Calculated properties

CaTh2N3(01-12) surface (space group P-3m1, #164) by DFT (PBE) → surface energy 0.79 J/m2
LiMgPdSn(100) surface (space group F-43m, #216) by r2SCAN+rVV10 → surface energy 1.23 J/m2
SrNiC2(102) surface (space group Amm2, #38), ISPIN = 1 by DFT (r2SCAN) → surface energy 0.94 J/m2
K3Bi4Te8(10-11) surface (space group R-3m, #166) by DFT (r2SCAN) → surface energy 0.30 J/m2
Pd3AuH2(110) surface (space group Cmmm, #65) by r2SCAN+rVV10 → surface energy 1.22 J/m2
HfZr2 (space group P-6m2), (11-22) surface by DFT (r2SCAN) → surface energy 1.84 J/m2
LiAc2Ir3(0001) surface (space group R-3m, #166) by DFT (PBE) → surface energy 0.90 J/m2
RbIr2B2(001) surface (space group I4/mmm, #139), alternative slab cut by DFT (r2SCAN) → surface energy 0.68 J/m2
Ba3GeO(211) surface (space group Pm-3m, #221) by DFT (PBE) (remark: perhaps lowered by a distortion) → surface energy 0.42 J/m2
Ba2PdO2Cl2(001) surface (space group I4/mmm, #139) by r2SCAN+rVV10 → surface energy 0.29 J/m2
CaBe2Ge2-type BaPt2As2(201) surface by DFT (r2SCAN) → surface energy 0.61 J/m2
Ca2PtAu (space group Fm-3m), (111) surface by DFT (r2SCAN) → surface energy 0.80 J/m2
Rh7B3 (space group P63mc), (21-31) surface by DFT (r2SCAN) → surface energy 2.22 J/m2
Pt6Sn2P(21-31) surface (space group P-62m, #189) by DFT (r2SCAN) → surface energy 0.76 J/m2
Sc3AgO(211) surface (space group Pm-3m, #221) by DFT (r2SCAN) → surface energy 1.59 J/m2
VZn3(100) surface (space group Pm-3m, #221) by DFT (PBE) → surface energy 1.74 J/m2